First-principles data

Crystal; Symmetry; System; Functional; Remark; Result; expt.
TiSiO4; Cmmm; -; MACE-MPA-0 (machine-learned potential); without LO-TO splitting; highest-frequency Γ mode without LO–TO splitting 833 cm⁻¹; -
Ir6AgNi; #187; -; MACE-MPA-0 (machine-learned potential); -; mean atomic volume 14.4 A^3/atom; -
IrNiAs; #129; -; PBE; -; computed VBM–CBM gap 0.00 eV; -
WC-type MoC; -; -; PBE; -; mean atomic volume 10.4 A^3/atom; -
ordered W0.5Mo0.5SSe; #187; -; PBE+D3(BJ); -; "mh* (harmonic average over directions) 0.756 m₀; arithmetic mean of the Voigt and Reuss shear moduli 45.16 GPa; polycrystalline Young's modulus (Hill) 108.3 GPa; elastic tensor component C11 218.2 GPa; elastic tensor component C12 46.21 GPa"; -
L10 VIr; P4/mmm; +0.75% biaxial strain in the (001) plane; PET-OMat-S (machine-learned potential); without LO-TO splitting; highest-frequency Γ mode without LO–TO splitting 219 cm⁻¹; -
Sb7Br3; C2/m; at 3 GPa; PBEsol; -; mean atomic volume 26.8 A^3/atom; -
ordered Ta2.5Nb0.5VC4; #10; +1% uniaxial deformation along [100]; r²SCAN; -; mean atomic volume 10.8 A^3/atom; -
Ru; #225; -; PBEsol; -; "N(E) within ~0.2 eV of EF 1.049 states/eV per atom; ⟨vF⟩ 6.917 10⁵ m/s; arithmetic mean of the Voigt and Reuss shear moduli 207.3 GPa; polycrystalline Young's modulus (Hill) 517.4 GPa; elastic tensor component C11 522.6 GPa; elastic tensor component C12 252.1 GPa"; Ru (P63/mmc): shear modulus = 172.7 GPa, Young's modulus = 414 GPa (annealed)
Pb2CuCdO4; #123; P = 3 GPa; PBE; -; N(E) within ~0.2 eV of EF 0.105 states/eV per atom; -
PbAl2HfO6; #123; -; r²SCAN; -; "density ρ 8.780 g cm⁻³; mean nearest-neighbour distance 1.982 Å; unit-cell parameter a 3.690 Å; cell length c 7.440 Å; average distance from the Pb site to its 12 nearest neighbors 2.750 Å"; -
NbW2Si6; #21; +1% uniaxial deformation along [100]; PW91; -; N(E) within ~0.2 eV of EF 0.248 states/eV per atom; -
Mg2CdZnO4; Pm; -0.8% biaxial strain in the (001) plane; MACE-MPA-0 (machine-learned potential); -; "energy relative to the unstrained structure 0.759 meV per atom; average in-plane stress (σxx + σyy)/2 (tensile > 0) -1.147 GPa"; -
TaTiSiGe; #6; -; SevenNet-0 (machine-learned potential); without LO-TO splitting; highest-frequency Γ mode without LO–TO splitting 339 cm⁻¹; -
PtZnSeTe; #123; +2.4% uniaxial deformation along [110]; r²SCAN; -; mean transverse strain ε_trans -0.478 %; -
Pt3Ir5Si8; #8; -; r²SCAN; -; N(E) within ~0.4 eV of EF 0.162 states/eV per atom; -
ordered In0.5Al0.5N; #122; ε_biax = +1.2% in the (001) plane; PBEsol+D3(BJ); -; mean atomic volume 12.6 A^3/atom; -
SnSiO4; Pc; +2% biaxial strain in the (001) plane; MACE-MPA-0 (machine-learned potential); -; mean atomic volume 16.8 A^3/atom; -
La2Mn2I; #187; -; PBE; -; mean atomic volume 26.1 A^3/atom; -
diamond cubic Si; Fd-3m; -; PET-MAD-S 1.6 (machine-learned potential); -; "arithmetic mean of the Voigt and Reuss shear moduli 56.01 GPa; polycrystalline Young's modulus (Hill) 138.2 GPa; ΔE relative to R-3 -223.4 meV per atom"; shear modulus = 66.7 GPa (298 K, Voigt-Reuss-Hill average), Young's modulus = 163 GPa
pyrite-type PtAs2; -; -; PBE+D3(BJ); -; "unit-cell parameter a 5.992 Å; density ρ 10.65 g cm⁻³; mean nearest-neighbour distance 2.452 Å; shortest Pt–X distance (X any atom) 2.500 Å"; a = 5.94 Å (sperrylite, pyrite type, X-ray diffraction), density = 10.58 g/cm³ (sperrylite, 298 K)
Hf2Ti2S4TeSe3; -; sheet, +1.5% uniaxial strain along a shortest lattice vector, other dimensions held; PBEsol; -; "energy relative to the unstrained structure 1.653 meV per atom; uniaxial stress (tension positive) 1.046 N/m"; -
Sr2ZrSnO6; #83; -; LAK; -; mh* (harmonic average over directions) 1.176 m₀; -
Ta2W3; #69; +2% uniaxial deformation along [100]; PET-OMat-S (machine-learned potential); -; "energy relative to the unstrained structure 5.499 meV per atom; σ (uniaxial, tension positive) 5.188 GPa"; -